DFT results

r2SCAN + a Boltzmann-Landauer line model run on polycrystalline fluorite NiSi2 interconnect line with a 1 nm nonconducting liner, trench twice as deep as wide, 295 K, diffuse walls, grain length three times the conductor's width (remark: not checked against measurements; some of the line model's inputs missed their lab checks; the grain boundaries' resistance may not be converged) finished: resistance per length (12 nm wide trench) = 1510 Ω/μm